Formula  Case  Functional  Remark  Result
gas-phase reaction IrCl(PF3)2 + NH3 → Ir(NH2)(PF3)2 + HCl  -  PBE0-D3(BJ)  not checked against measurements; the saddle lies below the separated products; the barrier from the reactants' complex may be much higher  activation enthalpy at 298 K (one step, from separated reactants) 46.4 kJ/mol; activation entropy at 298 K and 1 bar (one step, from separated reactants) -148 J/(mol K)
the gas-phase abstraction MoOCl3 + CH3 → MoOCl2 + CH3Cl  -  PW6B95-D3(BJ)//ωB97X-D3(BJ)  the same calculation in ωB97M-V missed its lab check on activation energies  activation enthalpy at 298 K (from separated reactants, triplet path) 15.4 kJ/mol
gas-phase reaction SiF3(NHEt) → SiF3(NH2) + C2H4  -  ωB97M-V//PBE0-D3(BJ)  not checked against measurements  activation enthalpy at 298 K (one step) 309.3 kJ/mol; Gibbs energy of activation at 298 K and 1 bar (one step) 310 kJ/mol; Gibbs energy of activation at 500 K and 1 bar (one step) 310 kJ/mol; Gibbs energy of activation at 700 K and 1 bar (one step) 310 kJ/mol
gas-phase reaction HfCp(NMe2)3 + HF → HfF(NMe2)3 + CpH  -  PBE0-D3(BJ)  not checked against measurements; the barrier from the reactants' complex may be much higher  activation enthalpy at 298 K (one step, from separated reactants) 27.4 kJ/mol; activation entropy at 298 K and 1 bar (one step, from separated reactants) -150 J/(mol K)
the gas-phase protolysis WOCl4 + CH3OH → WO(CH3O)Cl3 + HCl  -  ωB97M-V//ωB97X-D3(BJ)  this method missed its lab check on activation energies  activation enthalpy at 298 K (from separated reactants, singlet path) -7.3 kJ/mol
gas-phase conversion of GeH4 to GeH3SiH3 via silylation by Si2H6 with release of SiH4  -  ωB97M-V//ωB97X-D3(BJ)  not checked against measurements  activation enthalpy at 298 K (from separated reactants, singlet path) 293.5 kJ/mol
gas-phase reaction CH3CH2SH + Si(NH2)4 → NH3 + Si(NH2)3(SCH2CH3)  second reactant: a molecular model of an amino group; surface modeled: silicon nitride  PW6B95-D3(BJ)//ωB97X-D3(BJ)  not checked against measurements; part of the path wasn't followed, so the barrier may be higher  activation enthalpy at 298 K (from separated reactants, singlet path) 76.4 kJ/mol
gas-phase reaction Al(iPr-amd)Cl2 → Al(CH3)Cl2 + CH3CH(CH3)NCNCH(CH3)CH3  iPr-amd: N,N'-diisopropylacetamidinate  RPBE//PBE0-D3(BJ)  the same calculation in ωB97M-V missed its lab check on main-group barriers; a bond opens before this saddle, over an unknown barrier  activation enthalpy at 298 K (one step) 212.9 kJ/mol
the gas-phase protolysis SiCl(CH3)3 + CH3OH → Si(CH3)3(OCH3) + HCl  -  PBE0-D3(BJ)//ωB97X-D3(BJ)  the same calculation in ωB97M-V missed its lab check on activation energies  activation enthalpy at 298 K (from separated reactants, singlet path) 92.4 kJ/mol
gas-phase reaction Sc(acac)3 → Sc(CH3C(O)CHC(CH2)O)(acac) + Hacac  Hacac: acetylacetone (enol), acac: acetylacetonate  optB88-vdW//ωB97M-V  the same calculation in ωB97M-V missed its lab check on main-group barriers; the saddle lies below the separated products  activation enthalpy at 298 K (one step) 163.4 kJ/mol
the gas-phase reaction AlH2(Me-amd) → AlH2(CH3) + CH3NCNCH3  Me-amd: N,N'-dimethylacetamidinate  r2SCAN-D4//PBE0-D3(BJ)  the same calculation in ωB97M-V missed its lab check on main-group barriers; the saddle lies below the separated products; a bond opens before this saddle, over an unknown barrier  activation enthalpy at 298 K (one step) 232.0 kJ/mol
gas-phase reaction SiCl3(CH2CH2CH3) + Si(OH)(OSiH3)3 → SiCl2(OH)(CH2CH2CH3) + SiCl(OSiH3)3  second reactant: a molecular model of a lone silanol; surface modeled: silica  PBE0-D3(BJ)//ωB97X-D3(BJ)  not checked against measurements; part of the path wasn't followed, so the barrier may be higher; a lower saddle may exist  activation enthalpy at 298 K (from separated reactants, singlet path) 73.7 kJ/mol
the gas-phase reaction ZrCl3(OiPr) → ZrCl3(OH) + propene  -  PBE0-D3(BJ)  not checked against measurements  activation enthalpy at 298 K (one step) 223.2 kJ/mol; activation entropy at 298 K and 1 bar (one step) 3 J/(mol K)
the gas-phase reaction SiH2Cl2 → SiHCl + HCl  -  RPBE//PBE0-D3(BJ)  the same calculation in ωB97M-V missed its lab check on main-group barriers  activation enthalpy at 298 K (one step) 250.1 kJ/mol
gas-phase reaction SnCl3(OEt) → SnHCl3 + MeCHO  -  ωB97M-V//PBE0-D3(BJ)  not checked against measurements  activation enthalpy at 298 K (one step) 205.2 kJ/mol; Gibbs energy of activation at 298 K and 1 bar (one step) 206 kJ/mol; Gibbs energy of activation at 500 K and 1 bar (one step) 206 kJ/mol; Gibbs energy of activation at 700 K and 1 bar (one step) 206 kJ/mol
the gas-phase reaction Hf(CH3)2Cp2 + Si(OH)2(OSiH3)2 → Hf(OSi(OH)(OSiH3)2)(CH3)2Cp + CpH  second reactant: a molecular model of a geminal silanol; surface modeled: silica  ωB97M-V//ωB97X-D3(BJ)  not checked against measurements; part of the path wasn't followed, so the barrier may be higher  activation enthalpy at 298 K (from separated reactants, singlet path) 54.3 kJ/mol